DFT results

With PBEsol, we obtain for the (110) surface of zinc-blende InSb (space group F-43m) (6.9 Å film) a ⟨dNN⟩ of 2.824 angstrom, a height difference between the highest and lowest nuclei in the film of 5.165 angstrom and a separation of the closest pair of atoms of 2.814 angstrom.
Calculations on the (010) surface of Ge2SiN4 (space group P21/m) (7.6 Å film) with PBE yield a ⟨dNN⟩ of 1.752 angstrom, a height difference between the highest and lowest nuclei in the film of 6.705 angstrom and a separation of the closest pair of atoms of 1.627 angstrom.
Calculations on the (11-20) surface of SrMn2As2 (space group P-3m1) (t_film = 4.0 Å) with PBEsol (remark: not the ground state) yield a ⟨dNN⟩ of 2.480 angstrom, a height difference between the highest and lowest nuclei in the film of 2.225 angstrom and a separation of the closest pair of atoms of 2.344 angstrom.
Calculations on the (110) surface of CdO (space group F-43m) (10.7 Å film) with PBEsol yield a ⟨dNN⟩ of 2.150 angstrom, a height difference between the highest and lowest nuclei in the film of 9.043 angstrom and a separation of the closest pair of atoms of 2.082 angstrom.
With rev-vdW-DF2, we obtain for a sheet of CrSiTe3 (space group R-3) (1 layer) a ⟨dNN⟩ of 2.536 angstrom, a geometric thickness (center to center of the outermost atoms) of 3.447 angstrom and a length of lattice vector a of 6.784 angstrom.
Calculations on the (100) surface of YLuV2O8 (space group I-4m2) (t_film = 7.1 Å) with PBE yield a ⟨dNN⟩ of 1.801 angstrom, a height difference between the highest and lowest nuclei in the film of 6.167 angstrom and a separation of the closest pair of atoms of 1.668 angstrom.
With PBEsol, we obtain for the (100) surface of Bi2O2S (space group I4/mmm) (3.8 Å film) a ⟨dNN⟩ of 2.246 angstrom, a height difference between the highest and lowest nuclei in the film of 2.175 angstrom and a separation of the closest pair of atoms of 2.100 angstrom.
With PBEsol, we obtain for the (010) surface of ordered HgS0.5Se0.5 (space group Cm) (t_film = 6.4 Å) a ⟨dNN⟩ of 2.523 angstrom, a height difference between the highest and lowest nuclei in the film of 4.653 angstrom and a separation of the closest pair of atoms of 2.429 angstrom.
With PBE, we obtain for the (100) surface of TiBrCl (space group P4/nmm) (t_film = 9.2 Å) a ⟨dNN⟩ of 2.619 angstrom, a height difference between the highest and lowest nuclei in the film of 7.744 angstrom and a separation of the closest pair of atoms of 2.520 angstrom.
With PBE, we obtain for the (100) surface of Mg4PdZn (space group C2/m) (t_film = 20.2 Å) a ⟨dNN⟩ of 2.767 angstrom, a height difference between the highest and lowest nuclei in the film of 18.18 angstrom and a separation of the closest pair of atoms of 2.735 angstrom.
With PBE, we obtain for the (11-20) surface of TaNbC (space group P3m1) (t_film = 4.7 Å) a ⟨dNN⟩ of 2.106 angstrom, a height difference between the highest and lowest nuclei in the film of 3.003 angstrom and a separation of the closest pair of atoms of 2.073 angstrom.
With PBE+D3(BJ), we obtain for an ultrathin sheet of TiSSe (space group R3m) (number of layers: 2) a ⟨dNN⟩ of 2.472 angstrom, a geometric thickness (center to center of the outermost atoms) of 9.237 angstrom and a mean interlayer spacing ⟨d⟩ of 6.108 angstrom.